ferric titanate [#63], double counting: following, kelvin: 600 / PBEsol+DMFT at 600 K / relative spectral weight of the magnetic ions at the poorer edge of that gap 2 %
CaS₂O₆ [#148] / r²SCAN / E_form -1.91 eV/atom
Gd₄CN₂Cl₂ [#164] / r²SCAN+rVV10 / E_form -1.76 eV/atom
MgNb₂N [#194] / r²SCAN+rVV10 / E_form -0.59 eV/atom